PET-MAD-S 1.6 (machine-learned potential) gives a sheet of TiSnSe3S a mixing energy relative to isostructural TiSnS₄ and TiSnSe₄ sheets of -2.123 meV atom⁻¹.
revPBE predicts that a two-dimensional (2D) nanosheet of SnTiSe₂S₂ (remark: doubtful: it includes the strain energy of another functional's geometry) has a mixing energy relative to isostructural TiSnS₄ and TiSnSe₄ sheets of 0.147 meV atom⁻¹.